We ran r2SCAN meta-GGA on the (010) surface of Ru2Ge3 (Pbcn) (ending in 2 Ge over 2 Ru, from the bulk band edges) and found that its IP is 4.17 eV.

We ran HSE06 hybrid DFT on the V_O–N_O complex in hexagonal La2O3 (remark: a level of N_O–v_O may be missing; shallow levels aren't counted) and found that its min. stable charge state is -3 e.